Simulation summary

We ran transition-state theory on RPBE//r²SCAN+rVV10 on the reaction SiH2Cl2(g) → SiHCl2* + H* (dissociative adsorption) at the two atoms of one dimer (bare Ge and bare Ge) on clean Si(001)-2×1 terminated by a monolayer of Ge (2.36 nm² cell) (remark: r2SCAN+rVV10 missed its lab check on barriers) and found that its log10 of the rate of crossing the barrier in s⁻¹ (from the gas at 1 Torr, per free site, 400 °C) is -4.9, its log10 of the rate of crossing the barrier in s⁻¹ (from the gas at 1 Torr, per free site, 600 °C) is -3.4, its log10 of the rate of crossing the barrier in s⁻¹ (from the gas at 1 Torr, per free site, 800 °C) is -2.4 and its log10 of the rate of crossing the barrier in s⁻¹ (from the gas at 1 Torr, per free site, 1000 °C) is -1.7.
When the gas-phase dissociation GaH(PH3) → Ga(PH3) + H is calculated with B2GP-PLYP-D3(BJ)//ωB97X-D3(BJ) (remark: not checked against measurements), the bond dissociation energy at 0 K is 2.72 eV.
We ran RPBE at r²SCAN's lattice on a substitutional C atom (C$_{\mathrm{Si}}$) in diamond cubic Si (charge 0, Td symmetry) and found that its mean distance from C to 4 Si neighbours (for the defect's C, 64-site cell, one k-point) is 2.027 Å.
We ran r2SCAN on wurtzite AlN with Sr on 25% of the cation sites and Zr on 25% of the cation sites (stress-free, one quasi-random Al24Sr12Zr12N48 cell) and found that its longitudinal sound speed along c at open circuit is 6.16 km/s.
When the reaction Si-N + H2O → Si-OH + H-N of one molecule with one Si-N bond in glassy Hf$_{2}$Si$_{2}$O$_{5}$N$_{2}$ (at one 1.69 Å bond picked as typical, with the attacked Si bonded to 3 O and 1 N, and the leaving N to 2 Si and 1 Hf at angles of 121° and 139° to the bond, at the transition state) is calculated with r²SCAN+rVV10 (remark: a learned potential made the glass; the attacked bond doesn't fully break), the Bader charge of the attacked Si is 3.21 e, the Bader charge of the leaving N is -2.02 e, the Bader charge of the molecule's O is -1.34 e and the Bader charge of the transferred H is 0.52 e.
When Ge–Sn bond oxidation in GeH$_{2}$(OH)-SnH$_{3}$ (GeSn model cluster) by aqueous HO$_{2}$⁻ (3 further explicit waters, etchant at 1 mol/L, an alternative to the lowest path found, multistep oxidation) is calculated with ωB97M-V/C-PCM//B3LYP-D4 (remark: this method missed its lab check; rough, as a constrained structure stands in for a saddle), the Gibbs energy barrier at 25 °C (largest rise from the reactants or any minimum reached first) is 59.0 kJ/mol.
We ran LAK + Boltzmann transport with a constant mean free path on Hf2Hg in I4/mmm (r2SCAN structure) (remark: not checked against measurements; the lattice has imaginary phonons at 295 K in one or more functionals) and found that its transverse orbital magnetoresistance Δρ/ρ (averaged over three axes, with field times mean free path at 100 T nm) is 0.86 %, its transverse orbital magnetoresistance Δρ/ρ (averaged over three axes, with field times mean free path at 1000 T nm) is 33 %, its longitudinal orbital magnetoresistance Δρ/ρ (averaged over three axes, with field times mean free path at 100 T nm) is 0.22 % and its longitudinal orbital magnetoresistance Δρ/ρ (averaged over three axes, with field times mean free path at 1000 T nm) is 7.7 %.
We ran r²SCAN+rVV10//rev-vdW-DF2 on C$_{2}$H$_{4}$* on Ir(111) (1.03 nm² cell) and found that its mean adsorption energy per adsorbate (negative if bound) (1.0 per nm²) is -1.60 eV, its mean adsorption energy per adsorbate (negative if bound) (1.9 per nm²) is -1.58 eV, its mean adsorption energy per adsorbate (negative if bound) (2.9 per nm²) is -1.55 eV, its mean adsorption energy per adsorbate (negative if bound) (3.9 per nm²) is -1.54 eV, its mean adsorption energy per adsorbate (negative if bound) (4.8 per nm²) is -1.44 eV and its mean adsorption energy per adsorbate (negative if bound) (5.8 per nm²) is -1.36 eV.